Computed values

We ran r2SCAN+SOC on the (100) surface of MgHg2Se3 (Imm2) (10.8 Å film) (remark: doubtful: it includes the strain energy of another functional's geometry) and found that its surface energy σ is 0.30 J/m^2.
When tetragonal SrRuPF(100) surface (P4/nmm) (4.0 Å film) is calculated with r2SCAN+SOC (remark: doubtful: it includes the strain energy of another functional's geometry), the surface energy σ is 1.25 J/m^2.
When β-NiAs2(100) surface (4.7 Å film) is calculated with DFT (LDA) (remark: doubtful: it includes the strain energy of another functional's geometry), the surface energy σ is 1.71 J/m^2.
We ran DFT-PBEsol on rhombohedral CaRuGa2(11-20) surface (R-3m) (8.4 Å film) and found that its surface energy σ is 1.36 J/m^2.
When monoclinic KLiZnTe2(100) surface (C2/m) (12.0 Å film) is calculated with optB86b-vdW+U (remark: doubtful: it includes the strain energy of another functional's geometry), the surface energy σ is 0.43 J/m^2.
When orthorhombic Hf3GaN(110) surface (Cmcm) (12.7 Å film) is calculated with PET-OMAD-S (machine-learned potential), the surface energy σ is 2.12 J/m^2.
When orthorhombic Al3B2As5(100) surface (Imm2) (7.4 Å film) is calculated with GAM, the surface energy σ is 0.56 J/m^2.
We ran BLYP on cubic TiAl3(111) surface (9.1 Å film) (remark: doubtful: it includes the strain energy of another functional's geometry) and found that its surface energy σ is 0.40 J/m^2.
We ran r2SCAN+rVV10 on monoclinic SrNi2In2(110) surface (C2/m) (11.4 Å film) and found that its surface energy σ is 1.18 J/m^2.
We ran DFT (LDA) on the (100) surface of In2S3 (P21/m) (12.4 Å film) (remark: doubtful: it includes the strain energy of another functional's geometry) and found that its surface energy σ is 0.60 J/m^2.
We ran DFT-r2SCAN on the (100) surface of YPt2Cu (I4/mmm) (8.2 Å film) and found that its surface energy σ is 1.61 J/m^2.
We ran DFT-HSE06 on orthorhombic ZrNiGe(100) surface (Pnma) (9.8 Å film) (remark: doubtful: it includes the strain energy of another functional's geometry) and found that its surface energy σ is 2.40 J/m^2.
When orthorhombic TiVO4(110) surface (C222_1) (9.2 Å film) is calculated with DFT-PBEsol, the surface energy σ is 0.71 J/m^2.
When monoclinic SrCaO4(010) surface (C2/m) (4.7 Å film) is calculated with DFT-PBEsol, the surface energy σ is 0.61 J/m^2.
We ran r2SCAN+SOC on the (100) surface of BaInP (Pnma) (15.2 Å film) (remark: doubtful: it includes the strain energy of another functional's geometry) and found that its surface energy σ is 0.81 J/m^2.
We ran DFT (LDA) on the (001) surface of RuRh5Al6 (Immm) (18.9 Å film) (remark: doubtful: it includes the strain energy of another functional's geometry) and found that its surface energy σ is 2.40 J/m^2.
We ran DFT-PBEsol on the (100) surface of Co2PtNi (I4/mmm) (5.4 Å film) and found that its surface energy σ is 2.72 J/m^2.
We ran SOGGA on tetragonal NpAsS(100) surface (P4/nmm) (9.5 Å film) (remark: doubtful: it includes the strain energy of another functional's geometry) and found that its surface energy σ is 1.38 J/m^2.
We ran EAM (force field) on tetragonal Mg2CuAl(110) surface (P4mm) (8.5 Å film) and found that its surface energy σ is 0.68 J/m^2.
We ran HISS on monoclinic SrZnSn2(010) surface (P2_1/m) (6.8 Å film) (remark: doubtful: it includes the strain energy of another functional's geometry) and found that its surface energy σ is 0.67 J/m^2.
We ran HSE12s on cubic TiNbVIr(110) surface (F-43m) (6.5 Å film) (remark: doubtful: it includes the strain energy of another functional's geometry) and found that its surface energy σ is 2.70 J/m^2.
We ran DFT-HSE06 on monoclinic Cs2SiH2F4(010) surface (C2/m) (8.8 Å film) (remark: doubtful: it includes the strain energy of another functional's geometry) and found that its surface energy σ is 0.37 J/m^2.
When tetragonal MnFe2Ni3(100) surface (P4/nmm) (7.0 Å film) is calculated with DFT-HSE06 (remark: doubtful: it includes the strain energy of another functional's geometry), the surface energy σ is 1.54 J/m^2.
We ran DFT-HSE06 on tetragonal Ta2Ru3Al(101) surface (P4/mmm) (5.9 Å film) (remark: doubtful: it includes the strain energy of another functional's geometry) and found that its surface energy σ is 3.13 J/m^2.